formula & symmetry & case & method & result \\
\hline
Mo₄GaC₂As & P6̄m2, No. 187 & - & SOGGA & electronic density of states near the Fermi level (within about 0.2 eV) 0.581 states/eV per atom \\
Tl₃NbO₄ & Imm2, No. 44 & under 2 GPa & r²SCAN & longest Tl–X distance (X = first-shell neighbor) 2.738 angstrom; volumetric strain -6.827 % \\
HfTi₂Cu₂NiAl₃ & Amm2, No. 38 & - & MACE-MPA-0 (machine-learned potential) & formation energy per atom -0.43 eV atom⁻¹ \\
Nb₄CN₃ & Amm2, No. 38 & - & vdW-DF3-opt1 & calculated band gap Eg 0.00 eV \\